Simulation summary

Task: estimate the r²SCAN result for AmCu2 [P6/mmm].
Answer: N_6d(E$_{F}$) of Am in states/(eV·Am atom) 0.75, N_5f(E$_{F}$) of Am in states/(eV·Am atom) 0.53 and N_3d(E$_{F}$) of Cu in states/(eV·Cu atom) 0.076